Simulation summary

| Compound | Space group | Case | Theory | Remark | Hole effective mass m$_{h}$* harmonically averaged over directions [m₀] |
|---|---|---|---|---|---|
| GaScCl$_{6}$ | R3, no. 146 | - | PBE+D3(BJ) | - | 2.411 |
| BaSrZr2O6 | P4/mmm | +2.25% shear strain between [100] and [001] | LDA | doubtful | 1.192 |